DFT results

Q: What does r2SCAN give for In2Nb3Mo3O12 (Pmm2)?
A: The net moment is 0.00 μB per atom.

Task: estimate the r²SCAN+rVV10 result for YSc3Zr10O26 (P-1).
Answer: net moment 0.00 μB per atom

Task: estimate the r2SCAN result for Zr7WN8 (Fm-3m).
Answer: net moment 0.00 μB per atom

Q: What does r2SCAN give for Li2ZnC6As (P-6m2)?
A: The net moment is 0.00 μB per atom.

Task: estimate the r²SCAN+rVV10 result for GeNb2Mo2S8 (Cmce).
Answer: net moment 0.00 μB per atom

Task: estimate the r²SCAN+rVV10 result for MgCd3Te4 (P-43m).
Answer: net moment 0.00 μB per atom

Task: estimate the r2SCAN result for CaLa2Y2W2O12 (C2/m).
Answer: net moment 0.00 μB per atom

Q: What does r2SCAN give for ScHfTi2N4 (R3m)?
A: The net moment is 0.00 μB per atom.

Task: estimate the r2SCAN result for TmPt3 (Pm-3m) (remark: 4f moments left out).
Answer: net moment 0.00 μB per atom

Task: estimate the r²SCAN+rVV10 result for Y3HO3ClF (P-3m1).
Answer: net moment 0.00 μB per atom

Task: estimate the r2SCAN result for Ca3PbS4 (I-43m).
Answer: net moment 0.00 μB per atom

Q: What does HSE06 give for W2Se3S (P63/mmc)?
A: The net moment is 0.00 μB per atom.